First-principles data

hexagonal CaScPd2As2 (P63/mmc); r2SCAN meta-GGA; CIELAB lightness: 68; a* value: 0.00; CIELAB b*: -3; C*_ab: 3